Computed values

Compound; Symmetry; Functional; Remark; top zone-centre optical mode [cm-1]
copper indium aluminum oxide Cu2InAlO4; P-3m1; PET-OMAD-S+D3(BJ) (machine-learned potential); without LO-TO splitting; 760
KCo2Zn9 intermetallic; P6/mmm; LDA; without LO-TO splitting; 346